First-principles data

## amorphous InGaZnO4 of low density (5.53 g/cm³), metal with a share of the trapped electrons at interstitial H (charge -1; with two electrons trapped on metals)
r2SCAN results
remark: such values missed their lab check; a learned potential made the glass; some sites may ionize in a larger cell; most sites include a lasting rearrangement of the glass; most sites are probably less stable than at charge +1
arithmetic mean of the unsigned ⁷¹Ga quadrupole couplings C_Q (eQV_zz/h) at 7 such gallium sites: 29.9 MHz
minimum absolute ⁷¹Ga quadrupolar coupling constant C_Q among 7 sites where that atom is Ga: 14.7 MHz
maximum magnitude of C_Q(⁷¹Ga) over 7 such Ga sites: 58.6 MHz
1σ scatter in the magnitude of C_Q(⁷¹Ga) over 7 sites occupied by Ga: 15.8 MHz